First-principles data

Q: What does GGA-PBEsol give for NbRuNiAl (F-43m)?
A: The calculated band gap is 0.00 eV.